1. TaLi3Se4 (#121): AM05 (remark: doubtful: it includes the strain energy of another functional's geometry) E_form -0.9 eV atom⁻¹
2. GaAl3BP5 (R3m), -0.5% biaxial strain in the (10-10) plane: evGW0@r2SCAN computed smallest valence-to-conduction band gap at the same k-point 2.059 eV
3. C3H20N4S10 (#42): r2SCAN+rVV10 E_form -0.2 eV atom⁻¹
4. D1a Ni4Mo: r²SCAN bulk modulus 249 GPa
5. SnCuCo (#107), at 8 GPa: PBEsol unit-cell edge length a 3.168 Å, cell length c 7.971 Å, D_calc 10.01 g cm⁻³, mean nearest-neighbour distance 2.570 Å
6. PbH3F (#62): r2SCAN+D3(BJ) direction-averaged hole mass m_h (harmonic mean) 1.260 m_0
7. TlNi5As (#123): LDA average DOS within approximately ±0.2 eV of the Fermi level 0.246 states/eV per atom
8. ZnLiNaTe2 (#156): SevenNet-0+D3(BJ) (machine-learned potential) bulk modulus 29 GPa